Computed values

Hf₂Ta₃N₄ (P-3m1, No. 164) by TPSS => formation energy from the elements -1.31 eV/atom
FeRu₆Zn (P4/mmm, No. 123) by DFT-PBEsol => D_calc 11.63 g/cm³, average distance from each atom to its closest neighbor 2.598 angstrom, lattice constant a 3.710 angstrom, c 7.543 angstrom, average Ru-site bond length (12 nearest neighbors) 2.639 angstrom